[LAK ΔSCF on r²SCAN geometries] amorphous InGaZnO4, Ga atom (neighbours O at 1.86, 1.87, 1.99 and 2.02 Å; H at 1.65 Å; nearest metal Zn at 2.93 Å; 1.65 Å from the defect) at an O vacancy holding one H (charge -1; as H on metal; the missing O was bonded to 3 In and 1 Ga; nearest metals Ga at 2.0 Å, Ga at 2.2 Å, In at 2.3 Å, In at 2.3 Å and In at 2.9 Å) (remark: not checked against measurements; a learned potential made the glass; metals trap two of the electrons, and in HSE06 such forms are almost never as stable as charge +1; includes a lasting rearrangement of the glass; without the cell's charged background, about 0.2 eV higher per unit of positive charge): Ga 2p core-level shift (CLS) from the mean Ga binding energy in the pristine film = -0.32 eV